Computed values

| Formula | Symmetry | Case | Method | Mean-field TC from the disordered local moment (DLM) state [K] |
|---|---|---|---|---|
| monoclinic Ni2V8O15 | C2/c | transition: Curie | r2SCAN disordered spins | 542 |
| monoclinic MnCu5 | C2/m | transition: Curie | r2SCAN disordered spins | 208 |